Computed values

Au<sub>3</sub>Sn<sub>4</sub> (#12), (100)-oriented surface, 3.8 Å thin film
functional: WC
density of states N(E) averaged over approximately E<sub>F</sub> ± 0.2 eV: 0.650 states/eV per atom

L12 Ir<sub>3</sub>Ta (#221), (311)-oriented surface, 3.5 Å thin film
functional: HSE06
density of states N(E) averaged over approximately E<sub>F</sub> ± 0.2 eV: 0.665 states/eV per atom

MoNi<sub>2</sub>Zn (#123)
functional: LDA
density of states N(E) averaged over approximately E<sub>F</sub> ± 0.2 eV: 0.716 states/eV per atom
Fermi velocity averaged over the Fermi surface: 3.569 10⁵ m/s

CoLaOP (#129), (100)-oriented surface, 7.8 Å thin film
functional: PBEsol
density of states N(E) averaged over approximately E<sub>F</sub> ± 0.2 eV: 0.370 states/eV per atom
max. atomic spin moment m<sub>s</sub>: 0.000 μ_B

AlLa<sub>2</sub>Ru<sub>2</sub> (#71), (100)-oriented surface, 6.0 Å thin film
functional: HSE06
remark: doubtful
density of states N(E) averaged over approximately E<sub>F</sub> ± 0.2 eV: 0.380 states/eV per atom

V5Al3 (I-4m2), (100) surface, 3.7 Å film
functional: HSEsol
density of states N(E) averaged over approximately E<sub>F</sub> ± 0.2 eV: 0.428 states/eV per atom

AgCu<sub>4</sub>Pt<sub>2</sub> (#160), (11-20)-oriented surface, 6.7 Å thin film
functional: r2SCAN
density of states N(E) averaged over approximately E<sub>F</sub> ± 0.2 eV: 0.479 states/eV per atom

GaMnPd<sub>2</sub> (#139), (100)-oriented surface, 7.9 Å thin film
functional: PBEsol
density of states N(E) averaged over approximately E<sub>F</sub> ± 0.2 eV: 0.555 states/eV per atom
max. atomic spin moment m<sub>s</sub>: 4.199 μ_B

Pt<sub>2</sub>Si<sub>2</sub>Zn (#12), (110)-oriented surface, 16.5 Å thin film
functional: N12
density of states N(E) averaged over approximately E<sub>F</sub> ± 0.2 eV: 0.282 states/eV per atom

yttrium gold telluride Y₅AuTe₄, (001) film, ca. 9 Å thick, in the ordered crystal's own setting
functional: PBEsol
density of states N(E) averaged over approximately E<sub>F</sub> ± 0.2 eV: 0.699 states/eV per atom

Al<sub>2</sub>Sr (#191), (11-20)-oriented surface, 6.9 Å thin film
functional: PBEsol
density of states N(E) averaged over approximately E<sub>F</sub> ± 0.2 eV: 0.865 states/eV per atom

Au<sub>3</sub>Cu (#47)
functional: MS-PBEl
density of states N(E) averaged over approximately E<sub>F</sub> ± 0.2 eV: 0.283 states/eV per atom
Fermi velocity averaged over the Fermi surface: 10.47 10⁵ m/s

Sc2O (P-3m1)
functional: HSE06
density of states N(E) averaged over approximately E<sub>F</sub> ± 0.2 eV: 0.623 states/eV per atom
Fermi velocity averaged over the Fermi surface: 3.955 10⁵ m/s

Cu8P (I4/mmm), (100) surface, 11.3 Å film
functional: r2SCAN
density of states N(E) averaged over approximately E<sub>F</sub> ± 0.2 eV: 0.319 states/eV per atom

B19 PdTi, (100)-oriented surface, 9.1 Å thin film
functional: HSE12s
density of states N(E) averaged over approximately E<sub>F</sub> ± 0.2 eV: 0.820 states/eV per atom

Al<sub>3</sub>CoIrNi (#38), (010)-oriented surface, 8.2 Å thin film
functional: HSE06
remark: doubtful
density of states N(E) averaged over approximately E<sub>F</sub> ± 0.2 eV: 0.226 states/eV per atom
spin polarization around the Fermi energy: 14.07 %